Calculated properties

HF/trifluoroacetic acid at 250 °C and 2000 Pa
functional: B3LYP-D3(BJ) saddle energies with OrbMol vibrations in Eyring rates
remark: the pressure is the additive's, beside 1,000 Pa of HF
ratio of additive-assisted to total nitride etch rate: 0.89
log₁₀[ER_nitride/(nm/min)]: -1.94
log10 selectivity towards nitride: 3.75